- amorphous gallium zinc oxide with an atomic Ga:Zn ratio of 1:5, O atom (neighbours Ga at 1.81 Å (which has 4 O), Zn at 1.87 Å (4 O), Zn at 1.91 Å (4 O); 3.98 Å from the defect) at an O vacancy holding one H (charge +1; as H on metal; the missing O was bonded to 4 Zn; nearest metals Zn at 1.6 Å, Zn at 2.0 Å, Zn at 2.1 Å, Zn at 2.9 Å and Zn at 3.5 Å): r2SCAN ΔSCF (remark: not checked against measurements; a learned potential made the glass; without the cell's charged background, about 0.2 eV higher per unit of positive charge) O 1s chemical shift in binding energy, referenced to the average of all O sites in the defect-free film -0.06 eV
- reaction Al(C2H5)2(acac)* → Al(C2H5)(acac)* + C2H5* on Al/Cu-terminated θ-CuAl2(101), acac: acetylacetonate: optB88-vdW//rev-vdW-DF2 (remark: the same calculation in rev-vdW-DF2 missed its lab check; the saddle has no imaginary mode on a rigid slab; the surface itself rearranges; the barrier may be too low, as DFT didn't follow the whole path; the barrier may be far too high, as the path may not begin at the reactant's lowest pose) energy barrier for the surface reaction from the adsorbed initial state 1.01 eV, transition-state energy relative to the gas-phase reactant -0.38 eV
- Si substituting for Ru in a Ru(0001)/a-Al₂O₃/Ru(0001) stack, in the interfacial atomic layer of the electrode at interface 1, 1 O and 9 Ru nearest neighbours, areal density 10.5×10¹³ cm⁻²: DFT-PBEsol (remark: one site in one model; only its sign was checked against measurements) shift in electron barrier height (positive if the EWF increases) -0.08 eV
- α-AlF3(01-12) with one added AlF3 unit, ligand transfer F* + Si(CH3)3(NMe2) → NMe2* + SiF(CH3)3, which hands NMe2 to the added Al atom (originally bonded to 5 F), 1.92 nm² cell: RPBE//r2SCAN+rVV10 (remark: r2SCAN+rVV10 missed its lab check on barriers; the product has a lower form) overall activation energy with desorption included, taken as the largest climb from any state to a later one 1.88 eV
- 4H-SiC(0001), with one OH on each top Si atom, ordered monolayer of the aminosilane C15H36N2Si (O-H* + R-SiMe2(NMe2) → O-SiMe2R* + HNMe2, R = 11-aminoundecyl), surface density 2.44 molecules per nm², 1 in each cell: BEEF-vdW on rev-vdW-DF2 geometries (remark: this kind of calculation missed its lab check; on the hexagonally stacked one of this polytype's two terraces; such changes were mostly too negative; the uncoated slab has two close forms, which differ in work function) ΔWF upon coating (vacuum-level offset, band bending not included) 0.60 eV
- Zr [No. 194], under (0001)[21̄1̄0] shear, all other stress components relaxed: DFT-r2SCAN minimum phonon frequency over q-points commensurate with a small supercell at a shear strain of 15.8% (excluding acoustic modes at Γ, imaginary given as negative) 1.56 THz
- amorphous Si3N4 with 4.3 F and 4.3 NH per nm², etch step (*N)2SiF2 + Cl(g) → (*N)SiClF2 + *N• (Cl• breaking the Si-N back bond, from the Si side; once the site has reacted with 1 HF), initial Si site coordination: 2 F at 1.58/1.58 Å + 2 N at 1.73/1.74 Å, A_cell = 1.16 nm²: r2SCAN+rVV10 (remark: one patch of a glass that a learned potential made; one site of one small amorphous model; the saddle covers only a later part of the step; the surface is metastable, as it has a lower form; without the halogen atom's spin-orbit coupling) zero-point energy correction to the transition-state energy, relative to the separated reactants 0.00 eV
- a shorted capacitor of wurtzite AlN (0001) between CoAl(110) electrodes, 8 cation planes thick, CsCl-type CoAl strained to fit the film, abrupt single-domain model, polarized from bottom to top, with one N vacancy in the outermost layer at the top interface, one per 42 Å², neutral cell, planes counted from the interface that the polarization points away from: r2SCAN+rVV10 (remark: not checked against measurements) ΔE_band relative to E_F at cation plane no. 1 (defective − defect-free) 0.10 eV, ΔE_band relative to E_F at cation plane no. 2 (defective − defect-free) 0.09 eV, ΔE_band relative to E_F at cation plane no. 3 (defective − defect-free) 0.04 eV, ΔE_band relative to E_F at cation plane no. 4 (defective − defect-free) -0.01 eV, ΔE_band relative to E_F at cation plane no. 5 (defective − defect-free) -0.06 eV, ΔE_band relative to E_F at cation plane no. 6 (defective − defect-free) -0.11 eV
- reaction HI* → H* + I* on Ru(0001) precovered with 2.5 acac per nm², 1.59 nm² cell, acac: acetylacetonate: rev-vdW-DF2 (remark: this method missed its lab check on clean surfaces' barriers; the layer rearranges into a higher form than its reference, and a lower one may exist; a lower path, on which other bonds change too, may exist; any barrier to entering the layer is left out; the saddle is mainly another motion than the bond's breaking) transition-state energy relative to the gas-phase reactant -0.02 eV
- B4 ZnO, Cu substituting for Zn complexed with Mg substituting for Zn, charge +1, spin 1, about C1 symmetry, nucleus: Cu with 4 O at 1.89 to 1.90 Å, part of the defect and with the most spin: r2SCAN on HSE06 geometries (remark: not checked against measurements) copper-63 quadrupolar coupling constant -53.8 MHz
- AlN (wurtzite), Y content 33.3% of cation sites, (0001) film with ε_xx = ε_yy = +2% in the film plane, one Al₃₂Y₁₆N₄₈ SQS supercell, all dipoles reversed together via the layered hexagonal structure: DFT-PBEsol (remark: the same calculation in r2SCAN+rVV10 missed its lab check; real films switch at far lower fields) intrinsic switching field from the maximum slope of the energy path, forward 19.7 MV/cm, intrinsic coercive field from the maximum slope of the switching path, backward 19.9 MV/cm
- α-cristobalite SiO2(101) with 4.9 single silanols per nm², band of the O-H stretch of hydrogen-bonded OH bonded to Si (one mode per cell) at the reacting site after the step B-O-H* + HfCl4 → B-O-HfCl3* + HCl (earlier: BCl3 binds at O-H and loses Cl as HCl, then H2O replaces the grafted group's Cl with OH, releasing HCl (twice)), 1.6 nm² cell: rev-vdW-DF2 (remark: such values missed their lab check in r2SCAN+rVV10; the product may have lower forms) harmonic vibrational frequency 3212 cm^-1
- zinc-blende ZnS(110) with 1 ML of H₂S (one per surface Zn), one-third dissociated into SH and H, band of the rock of SH2 bonded to Zn (the lower in wavenumber of 2 such; 2 modes per cell) at the reacting site after the step S-H* + MoO2Cl2 → S-MoO2Cl* + HCl, supercell cross-section 1.2 nm²: r2SCAN+rVV10 (remark: the product may have lower forms) harmonic vibrational frequency (intensity-weighted average) 589 cm^-1, harmonic vibrational frequency upon H-to-D isotopic substitution 419 cm^-1
- SiGe (F-43m) with Zn on 3.12% of the Si sites (7.3×10²⁰ cm⁻³), ordered alloy, periodic array of neutral dopants, at the undoped r2SCAN lattice, no spin-orbit coupling: HSE06 on r2SCAN geometries (remark: not checked against measurements) ΔE_V on doping (host-core aligned) 0.314 eV, spectral weight retained by the valence band edge 82 %, percentage contribution of zinc to the valence band maximum (VBM) 5.8 %, CBM shift upon doping, with host-core alignment 0.080 eV, Bloch character retained by the conduction band edge 98 %, Zn contribution to the conduction band minimum 0.7 %
- polar orthorhombic (Pca21) ZrO₂ with Er on 6.25% of the cation sites and compensating vacancies on 1.56% of the O sites, (111) thin film, in-plane biaxial strain -2%, one Zr₃₀Er₂O₆₃ quasirandom supercell, homogeneous ferroelectric switching with the path passing through the tetragonal polymorph: HSE06 on r2SCAN+rVV10 geometries (remark: not checked against measurements) polarisation switching barrier 25.4 meV per formula unit
- gaseous Al(EtCp)Me, name: (ethylcyclopentadienyl)(methyl)aluminium: CCSD(T)//ωB97X-D3(BJ) (remark: not checked against measurements) VIE 5.97 eV, IP_ad 4.93 eV, electron affinity (vertical) 0.40 eV, adiabatic electron affinity (anion optimises to a rearranged structure) 1.13 eV, anion VDE (rearranged anion structure) 2.06 eV
- distorted, bare (100) slab of cubic TaN, F atom (bonded to Ta of the surface) of reacted CH3F (split into CH3 (on Ta) and F (on Ta)), surface concentration Γ = 0.65 nm⁻²: PBEsol ΔSCF on r2SCAN+rVV10 geometries (remark: its lab check passed, but had no case like this; the thin slab distorts; the surface is metastable, as it has a lower form; the slab is probably too thin, so it may be 0.4 eV off; other products may be lower) E_B(F 1s) (E_F = 0, calibrated to one experimental line) 684.29 eV
- amorphous gallium zinc oxide with an atomic Ga:Zn ratio of 2:1, O atom (neighbours Ga at 1.86 Å (which has 4 O), Ga at 1.89 Å (4 O), Ga at 2.00 Å (4 O); 2.58 Å from the defect) at an O vacancy holding one H (charge +1; as H on metal; the missing O was bonded to 2 Ga and 1 Zn; nearest metals Ga at 1.7 Å, Zn at 1.8 Å, Ga at 3.0 Å, Zn at 3.3 Å and Ga at 3.5 Å): HSE06 ΔSCF on r2SCAN geometries (remark: not checked against measurements; a learned potential made the glass; without the cell's charged background, about 0.2 eV higher per unit of positive charge) O 1s chemical shift in binding energy, referenced to the average of all O sites in the defect-free film 0.20 eV
- the aqueous cleavage of the Hf-O bond of Hf(OH)3-OHf(OH)3 (a cluster model of HfO2) by HF, 2 further explicit waters, etchant at 1 mol/L, a path on which the metal first binds the new group: PBE0-D3(BJ)/SMD//B3LYP-D4 (remark: this method missed its lab check; the change with temperature is unreliable; the metal has fewer neighbors than in many solids, so may react far more easily than its film; the metal may hold too few waters; ωB97M-V's barriers on metals are below measured ones; forms with a further bridge, which can be much lower, were left out) log10 k (Eyring, per bond, k in s⁻¹, 80 °C, 1 M etchant) 6.3
- gaseous Cu(acac)(thf), name: (acetylacetonato)(tetrahydrofuran)copper: PBE0-D3(BJ)//ωB97X-D3(BJ) (remark: not checked against measurements; the ion is at best metastable; a dipole-bound anion wouldn't show in this basis) adiabatic electron affinity (optimised anion fragmented but still loosely held together) -0.11 eV
- gas-phase dissociative ionization e⁻ + AsPhCl2 → AsPhCl + Cl⁺ + 2 e⁻: CCSD(T)//ωB97X-D3(BJ) (remark: not checked against measurements) thermodynamic threshold energy at 0 K 16.06 eV
- Al₇BN₈ [No. 8], Gd substituting for Al, ordered alloy, Wyckoff 4b, NN: 4 N, d_avg = 1.90 Å, Δμ_i = 0 vs. pure elements: DFT-HSE06 (remark: the guest's 4f shell is frozen; not checked against measurements) defect formation energy at mid-gap 1.90 eV, equilibrium charge state for a mid-gap Fermi level 0.00 e, E_form at the VBM (q = +2) 0.30 eV, E_form at the VBM (q = 0) 1.90 eV, E_form at the VBM (q = -1) 6.13 eV, E_form at the VBM (q = -2) 10.81 eV
- HfF4(100), ligand transfer F* + AlCl3 → Cl* + AlFCl2, which hands Cl to a top Hf atom (originally bonded to 6 F), 1.52 nm² cell: ωB97M-V//r2SCAN+rVV10 (remark: not checked against measurements) E_ads before reaction (negative = bound) -1.79 eV, overall reaction energy, separated reactants to separated products 0.00 eV, reaction energy from the separated reactants to the adsorbed products, before desorption -2.00 eV, desorption energy (E_des) of the gas-phase product 1.99 eV
- cyclo[CH₂CH₂CH₂CH₂CH₂] adsorbed on the mixed Si/Ti termination of C54-TiSi₂(131), axes labelled a < b < c: rev-vdW-DF2 (remark: this method missed its lab check on binding energies) free energy of adsorption with harmonic vibrational contributions at 200 °C and 10 Pa 0.46 eV, free energy of adsorption with harmonic vibrational contributions at 300 °C and 10 Pa 0.72 eV, free energy of adsorption with harmonic vibrational contributions at 400 °C and 10 Pa 0.97 eV
- a-InGaZnO (In:Ga:Zn = 4:1:1), O atom (bonded to 2 In, 1 Ga and 1 Zn; 3.11 Å from the defect) at interstitial H (charge +1; as a hydroxyl; nearest metals Ga at 2.7 Å, Ga at 2.7 Å, In at 2.8 Å, In at 2.8 Å and In at 3.0 Å): DFT-r2SCAN (remark: such values missed their lab check; a learned potential made the glass) electric quadrupole coupling constant C_Q of the O-17 nucleus 2.46 MHz, EFG tensor asymmetry 0.63
- ZrHfO₄ [No. 7], Y substituting for Hf complexed with interstitial H, polar orthorhombic phase, Hf and Zr in alternate (001) planes, charge -1, spin 1/2, about C1 symmetry, nucleus: O with 2 Zr at 2.11 to 2.30 Å and 2 Hf at 2.13 to 2.20 Å, 2.3 Å from the atom with the most spin: DFT-HSE06 (remark: this charge is never the stable one) p-orbital spin population in the atom's PAW sphere 0.009 electrons
- gas-phase reaction NbF5(NH3) → NbF5 + NH3: ωB97M-V//PBE0-D3(BJ) (remark: not checked against measurements) Δ_rG (500 K, 1 bar) 48 kJ/mol, Δ_rG (700 K, 1 bar) 21 kJ/mol
- otherwise H-terminated InN(0001), reaction C2H5* → H* + C2H4(g) (β-hydride elimination; the group's β H atom goes to the In atom that bore the alkyl) at two neighbouring top atoms (In-C2H5 and In-H), fractional H surface coverage 0.75, slab supercell with 1.30 nm² surface area per side: transition-state theory on RPBE//r2SCAN+rVV10 (remark: not checked against measurements; the products lie above the transition state) log10 of the rate coefficient for crossing the barrier, in s⁻¹, at 400 °C 4.8, log10 of the rate coefficient for crossing the barrier, in s⁻¹, at 550 °C 6.3, log10 of the rate coefficient for crossing the barrier, in s⁻¹, at 700 °C 7.3
- c-BN, Mg substituting for B complexed with a N vacancy, charge +1, spin 1/2, about C3v symmetry, nucleus: B with 4 N at 1.55 to 1.57 Å, 2.56 Å from the atom with the most spin, mean of 3 alike: PBEsol on HSE06 geometries (remark: the sign means little, as η is near 1) C_Q(¹¹B) -0.38 MHz
- hexagonal wurtzite Zn₀.₆₇Mg₀.₃₃O(0001) slab between the N-terminated (111) surfaces of two ZrN electrodes shorted together, ferroelectric: 8 cation layers, single domain, ordering: zigzag minority-cation chains, electrodes: rock-salt ZrN strained to the ferroelectric, interfaces: abrupt: LDA on r2SCAN+rVV10 geometries (remark: not checked against measurements; an electrode reconstructed; a band edge is near the Fermi level in r2SCAN+rVV10, so carriers may spill into the film) electric field in the film perpendicular to the interfaces (positive in the polarisation direction) -3.2 MV/cm
- bare amorphous InGaZnO₄ plus 6.0 HCl/nm², recoil ejection of ZnCl from the surface, outward-normal kick to ZnCl (1× Zn-O, 2× Zn-Cl surface bonds, Zn at −1.76 Å relative to the highest atom), 1.16 nm² cell area, 0 K, one trajectory, 4.814 eV recoil, fragment comprising the kicked atoms and ligands that remained bound to them, less any that dissociated: r2SCAN molecular dynamics (remark: may be off, as the trajectory didn't conserve energy well; a learned potential made the glass) backward pull on the departing fragment at 181.3 fs 1.12 eV/Å, backward pull on the departing fragment at 245.8 fs 0.28 eV/Å
- gas-phase abstraction Rh(MeCp)(chd) + F → Rh(cyclo[C(CH2)CHCHCHCH])(chd) + HF, chd: 1,3-cyclohexadiene: PW6B95-D3(BJ)//ωB97X-D3(BJ) (remark: the same calculation in ωB97M-V missed its lab check on activation energies) activation enthalpy ΔH‡ at 298 K for the doublet pathway from isolated reactants -162.1 kJ/mol